DFT results

Crystal, Symmetry, Case, Functional, Remark, Result
PtPdNi₂(11-20) surface, No. 166, d_slab = 6.6 Å, PBEsol, -, net spin moment 0.49 μB/atom
orthorhombic MgGeN2, Pna21, "Bi substituting for Ge, 1 in 8", SCAN, doubtful: it includes the strain energy of another functional's geometry, substitutional energy 4.40 eV
La₃Rh₉P₂, No. 164, "neutral V_P, relative to the pure elements, supercell of 28 atoms", PBEsol, -, E_form 3.77 eV
scheelite-type SrMoO₄, No. 88, -, SCAN+rVV10, -, calculated width of the largest electronic gap close to EF 4.093 eV; calculated HOMO-LUMO energy gap ΔEHL 4.093 eV
IrNi, I41/amd, "(100) surface, 3.6 Å film", TM, doubtful: it includes the strain energy of another functional's geometry, specific surface energy 3.17 J/m²
SnGeS₃, No. 14, -, r2SCAN+rVV10, -, hole effective mass mh* harmonically averaged over directions 0.709 m_e
Ag₄Cd₂SiGeS₄Se₄, No. 38, -, r2SCAN, -, mean atomic volume 24.3 Å³ per atom
Hf₂Co₃Si₄, No. 14, -, MACE-MPA-0 (machine-learned potential), without LO-TO splitting, highest optical phonon frequency at Γ 424 cm-1